Simulation summary

B2 BePd / PBE / ΔHf -0.58 eV per atom
Pb2InNbO6 in Amm2 / HSE06 / ΔHf -1.79 eV per atom
HfLuN₂ in I4₁/amd, #141 / r²SCAN / ΔHf -2.00 eV per atom
Ba3In2N4 in C2/c / r²SCAN / ΔHf -0.45 eV per atom
PbZr in Fm3̄m, #225 / r²SCAN+rVV10 / ΔHf -0.21 eV per atom
Ba2SrCl6 in I4/mmm / r²SCAN+rVV10 / ΔHf -2.98 eV per atom
YScS2 in Fd-3m / PBEsol / ΔHf -2.07 eV per atom
ZnBe2I4Cl2 in Ibam / r²SCAN+rVV10 / ΔHf -0.97 eV per atom
ZnPt₂Li in P4/mmm, #123 / r²SCAN / ΔHf -0.63 eV per atom
ZrBrCl4 in P-1 / optB86b-vdW / ΔHf -1.66 eV per atom
InYb₃P in P4/mmm, #123 / r²SCAN / ΔHf -0.91 eV per atom
cotunnite-type barium hydride / r²SCAN+rVV10 / ΔHf -0.66 eV per atom; vs measured: formation enthalpy = -40.9 kcal/mol, or -0.591 eV/atom (distorted PbCl2 type)
YSn₄O₁₃P₃ in P6₃, #173 / r²SCAN+rVV10 / ΔHf -2.27 eV per atom
Nb₂HgO₆ in C2/m, #12 / r²SCAN / ΔHf -2.34 eV per atom
La3Th2Sn3C in P63/mcm / r²SCAN+rVV10 / ΔHf -0.67 eV per atom
Sc₂B₃H in Cmcm, #63 / r²SCAN / ΔHf -0.78 eV per atom
ScTlTe₂ in P6₃/mmc, #194 / r²SCAN+rVV10 / ΔHf -1.06 eV per atom
Hg₂SO₄ (mercury(I) sulfate) in Pmma, #51 / r²SCAN+D4 / ΔHf -1.07 eV per atom; vs measured: Hg2SO4 (P2/c): formation enthalpy = -741.99 kJ/mol (298 K)
FeYSi₂ in P2₁/m, #11 / r²SCAN / ΔHf -0.62 eV per atom
Sr₃UO₆ (tristrontium uranate) in P2₁/c, #14 / r²SCAN / ΔHf -3.35 eV per atom; vs measured: Sr3UO6 (P21): formation enthalpy = -3263.9 kJ/mol (298 K, from dissolution in 1.00 M HCl, solution calorimetry)
Ga₃CuBa in I4mm, #107 / r²SCAN / ΔHf -0.39 eV per atom
WOBr₃ (tungsten oxytribromide) in P2₁/c, #14 / r²SCAN / ΔHf -1.10 eV per atom; vs measured: WOBr3 (phase not stated): formation enthalpy = -527 kJ/mol (single crystal)
La₂BaO₄ in Fd3̄m, #227 / r²SCAN / ΔHf -3.41 eV per atom
FeOCl-type zirconium nitride bromide / r²SCAN+rVV10 / ΔHf -1.90 eV per atom
C-type yttria / r²SCAN / ΔHf -3.87 eV per atom; vs measured: formation enthalpy = -1905.3 kJ/mol, or -3.9494 eV/atom (298 K)
Ra2Ba3Ge3 in I4cm / r²SCAN / ΔHf -0.57 eV per atom
Zr2TiNbSb2 in P-4m2 / PBEsol / ΔHf -0.65 eV per atom
TiZr₂N₃ in Immm, #71 / r²SCAN / ΔHf -1.88 eV per atom
SmTlSe₂ in R3̄m, #166 / r²SCAN+rVV10 / ΔHf -1.59 eV per atom
PbO (lead monoxide) in P2₁/m, #11 / r²SCAN+rVV10 / ΔHf -1.26 eV per atom; vs measured: PbO (phase not stated): formation enthalpy = -217.86 kJ/mol (298 K)
Tc₂SrP₂ in I4/mmm, #139 / r²SCAN / ΔHf -0.85 eV per atom
Li₃H₃O₂ in I4/mmm, #139 / rev-vdW-DF2 / ΔHf -1.26 eV per atom